Q: What does scalar-relativistic PBE0 give for a single gas-phase pair of neutral Mg and Ru atoms (lowest potential curve found, separated-atom asymptote set to zero) (remark: not checked against measurements)?
A: The interaction energy (0.2 Å apart) is 9735.4 eV, the interaction energy (0.25 Å apart) is 5974.8 eV, the interaction energy (0.3 Å apart) is 3898.1 eV, the interaction energy (0.35 Å apart) is 2688.8 eV, the interaction energy (0.4 Å apart) is 1934.3 eV and the interaction energy (0.45 Å apart) is 1408.0 eV.

Task: estimate the scalar-relativistic MP2 result for a single gas-phase pair of neutral Ne and Cd atoms (lowest potential curve found, separated-atom asymptote set to zero) (remark: not checked against measurements).
Answer: interaction energy (3 Å apart) 0.055 eV

Task: estimate the scalar-relativistic CCSD(T) result for an isolated pair of neutral Ti and Te atoms (lowest electronic state found, relative to the separate atoms) (remark: not checked against measurements; less sure, as one determinant describes the pair poorly).
Answer: interaction energy (1.3 Å apart) 51.97 eV and interaction energy (1.4 Å apart) 34.97 eV

Task: estimate the scalar-relativistic ωB97M-V result for an isolated pair of neutral I and Os atoms (lowest electronic state found, relative to the separate atoms) (remark: not checked against measurements; lacks spin-orbit coupling, which matters here).
Answer: interaction energy (1.2 Å apart) 135.6 eV, interaction energy (1.3 Å apart) 88.78 eV, interaction energy (1.4 Å apart) 57.45 eV, interaction energy (1.5 Å apart) 36.74 eV, interaction energy (1.6 Å apart) 23.08 eV and interaction energy (1.8 Å apart) 7.674 eV

Task: estimate the scalar-relativistic PBE0 result for a single gas-phase pair of neutral Zr and Tc atoms (lowest potential curve found, separated-atom asymptote set to zero) (remark: not checked against measurements).
Answer: interaction energy (0.3 Å apart) 10325.4 eV, interaction energy (0.35 Å apart) 6996.1 eV, interaction energy (0.4 Å apart) 4981.4 eV, interaction energy (0.45 Å apart) 3496.5 eV, interaction energy (0.5 Å apart) 2508.4 eV and interaction energy (0.6 Å apart) 1402.7 eV

Q: What does scalar-relativistic MP2 give for a single gas-phase pair of neutral Ti and As atoms (lowest potential curve found, separated-atom asymptote set to zero) (remark: not checked against measurements)?
A: The interaction energy (1.3 Å apart) is 27.77 eV, the interaction energy (1.4 Å apart) is 17.53 eV, the interaction energy (1.5 Å apart) is 10.71 eV and the interaction energy (1.8 Å apart) is 1.293 eV.

Task: estimate the scalar-relativistic CCSD(T) result for a single gas-phase pair of neutral Ar and La atoms (lowest potential curve found, separated-atom asymptote set to zero) (remark: not checked against measurements; less sure, as one determinant describes the pair poorly).
Answer: interaction energy (2.2 Å apart) 2.907 eV

Task: estimate the scalar-relativistic LDA result for a single gas-phase pair of neutral Ne and P atoms (lowest potential curve found, separated-atom asymptote set to zero) (remark: not checked against measurements).
Answer: interaction energy (0.8 Å apart) 85.18 eV, interaction energy (0.9 Å apart) 50.45 eV, interaction energy (1 Å apart) 30.77 eV, interaction energy (1.1 Å apart) 19.37 eV, interaction energy (1.2 Å apart) 12.61 eV and interaction energy (1.3 Å apart) 8.503 eV

Task: estimate the scalar-relativistic PBE0 result for a single gas-phase pair of neutral Te and Au atoms (lowest potential curve found, separated-atom asymptote set to zero) (remark: not checked against measurements).
Answer: interaction energy (0.4 Å apart) 8795.5 eV, interaction energy (0.45 Å apart) 6140.8 eV, interaction energy (0.5 Å apart) 4442.8 eV, interaction energy (0.6 Å apart) 2492.1 eV, interaction energy (0.7 Å apart) 1442.1 eV and interaction energy (0.8 Å apart) 861.2 eV

Q: What does scalar-relativistic LDA give for an isolated pair of neutral Al and Ni atoms (lowest electronic state found, relative to the separate atoms) (remark: not checked against measurements)?
A: The interaction energy (1.1 Å apart) is 28.77 eV, the interaction energy (1.2 Å apart) is 16.67 eV, the interaction energy (1.3 Å apart) is 9.212 eV, the interaction energy (1.4 Å apart) is 4.444 eV, the interaction energy (1.5 Å apart) is 1.332 eV and the interaction energy (1.6 Å apart) is -0.703 eV.

Task: estimate the scalar-relativistic MP2 result for an isolated pair of neutral B and Cs atoms (lowest electronic state found, relative to the separate atoms) (remark: not checked against measurements).
Answer: interaction energy (2 Å apart) 1.008 eV, interaction energy (2.2 Å apart) 0.002 eV and interaction energy (2.4 Å apart) -0.542 eV

Task: estimate the scalar-relativistic r2SCAN result for a single gas-phase pair of neutral Rb and Cd atoms (lowest potential curve found, separated-atom asymptote set to zero) (remark: not checked against measurements).
Answer: interaction energy (1.3 Å apart) 61.85 eV, interaction energy (1.4 Å apart) 42.76 eV, interaction energy (1.5 Å apart) 29.94 eV, interaction energy (1.6 Å apart) 21.23 eV, interaction energy (1.8 Å apart) 11.14 eV and interaction energy (2 Å apart) 6.178 eV

Task: estimate the scalar-relativistic Hartree-Fock result for a single gas-phase pair of neutral C and Pd atoms (lowest potential curve found, separated-atom asymptote set to zero) (remark: not checked against measurements).
Answer: interaction energy (0.45 Å apart) 772.0 eV, interaction energy (0.5 Å apart) 576.4 eV, interaction energy (0.6 Å apart) 327.8 eV, interaction energy (0.7 Å apart) 181.3 eV, interaction energy (0.8 Å apart) 100.1 eV and interaction energy (0.9 Å apart) 55.77 eV

Q: What does scalar-relativistic PBE0 give for an isolated pair of neutral Br and Rh atoms (lowest electronic state found, relative to the separate atoms) (remark: not checked against measurements)?
A: The interaction energy (1.5 Å apart) is 14.78 eV, the interaction energy (1.6 Å apart) is 7.987 eV, the interaction energy (1.8 Å apart) is 0.849 eV, the interaction energy (2 Å apart) is -1.947 eV and the interaction energy (2.2 Å apart) is -2.986 eV.

Q: What does scalar-relativistic LDA give for a single gas-phase pair of neutral Cr and W atoms (lowest potential curve found, separated-atom asymptote set to zero) (remark: not checked against measurements; lacks spin-orbit coupling, which matters here)?
A: The interaction energy (1 Å apart) is 116.2 eV, the interaction energy (1.1 Å apart) is 64.98 eV, the interaction energy (1.2 Å apart) is 34.45 eV, the interaction energy (1.3 Å apart) is 16.25 eV, the interaction energy (1.4 Å apart) is 5.679 eV and the interaction energy (1.5 Å apart) is -0.186 eV.

Q: What does scalar-relativistic LDA give for a single gas-phase pair of neutral Nb and Ru atoms (lowest potential curve found, separated-atom asymptote set to zero) (remark: not checked against measurements)?
A: The interaction energy (0.3 Å apart) is 10681.5 eV, the interaction energy (0.35 Å apart) is 7279.9 eV, the interaction energy (0.4 Å apart) is 5136.4 eV, the interaction energy (0.45 Å apart) is 3601.2 eV, the interaction energy (0.5 Å apart) is 2599.4 eV and the interaction energy (0.6 Å apart) is 1465.5 eV.